First-principles data

According to DFT (PBEsol), the Ti-Al-Cu compound TiAlCu3 (R-3m) (R-3m chemical order, 57% hetero-pairs) (remark: doubtful: a label or description may not fit the structure that was computed) has an energy relative to the R3m order with 57% unlike pairs of -7.209 meV/atom.